| Crystal | Symmetry | Method | Total magnetic moment per atom [μB per atom] |
|---|---|---|---|
| NaCuBr₂ (sodium copper bromide) | R3̄m, no. 166 | GGA-PBE | 0.00 |
| Te₂Br₆ | C2/m, no. 12 | rev-vdW-DF2 | 0.00 |